A two-dimensional crystal of ZrSnF6 was studied in HSE06@PBE, where its ionization potential equals 7.80 eV.

tetragonal GeBiSbSe4 (space group I-4m2, #119) was studied in SCAN, where its computed band gap equals 0.00 eV.

rhombohedral Sc2YTiO6 (space group R32, #155) was studied in SevenNet-l3i5+D3(BJ) (machine-learned potential), where its formation energy equals -3.24 eV per atom.

Within DFT (LDA), monoclinic In2Ag2Si (space group Cm, #8) (at p = 16 GPa) is found to have a density of states within about 0.2 eV of the Fermi level of 0.332 states/eV per atom.